Calculated properties

## wurtzite-phase Al0.75Sc0.25N (0001) layer between two grounded Hf (0001) contacts, 8 cation planes thick, ordered alloy with zigzag chains of the rarer cation, hcp Hf strained to fit the film, single domain, at the interface that the polarization points toward
r²SCAN+rVV10 results
remark: not checked against measurements; an interface reacted
areal density of contacts from the film's N to the electrode's Hf: 5.6 per nm²
shortest length of contacts from the film's N to the electrode's Hf: 2.70 Å
mean length of contacts from the film's N to the electrode's Hf: 2.82 Å
areal density of contacts from the film's Al to the electrode's Hf: 25.1 per nm²
shortest length of contacts from the film's Al to the electrode's Hf: 2.95 Å
mean length of contacts from the film's Al to the electrode's Hf: 3.01 Å